Q: What does DFT-r2SCAN give for B on Ga's site next to interstitial N in wurtzite GaN (space group P63mc) (charge -1, Cs symmetry, local vibrational mode: the 5th highest of 10) (remark: may lie within the host's longitudinal optical band)?
A: The fractional contribution to the kinetic energy of the mode from one nitrogen atom located 1.65 Å from the defect boron is 0.41, the fraction of the mode's kinetic energy on one N atom 1.48 Å from the defect N atom is 0.21, the fraction of the mode's kinetic energy localized on the defect's B atom is 0.10, the fraction of the mode's kinetic energy localized on the defect's N atom is 0.07, the fractional contribution to the kinetic energy of the mode from one nitrogen atom located 1.69 Å from the defect boron is 0.06 and the fractional contribution to the kinetic energy of the mode from one nitrogen atom located 1.70 Å from the defect boron is 0.05.

Q: What does DFT-r2SCAN give for P on In's site next to P on In's site in zinc-blende InP (space group F-43m) (charge +2, Cs symmetry, local vibrational mode: the 6th highest of 12 found about its light atoms, mostly of atoms other than the defect's P and P, in a phonon gap) (remark: the defect has a further local mode, which wasn't calculated; further local modes may be missing; may depend on the cell's size and k-points)?
A: The fraction of the mode's kinetic energy on one P atom 2.25 Å from the defect P (larger fraction of 2 such atoms) is 0.30, the fraction of the mode's kinetic energy on one P atom 2.29 Å from the defect P (larger fraction of 2 such atoms) is 0.22, the fractional contribution to the mode kinetic energy from the lesser contributor of 2 phosphorus atoms 2.29 Å from the defect's phosphorus is 0.17, the fractional contribution to the mode kinetic energy from the lesser contributor of 2 phosphorus atoms 2.25 Å from the defect's phosphorus is 0.06, the fraction of the mode's kinetic energy on one P atom 2.28 Å from the defect P (larger fraction of 2 such atoms) is 0.05 and the fractional contribution to the mode kinetic energy from the lesser contributor of 2 phosphorus atoms 2.28 Å from the defect's phosphorus is 0.05.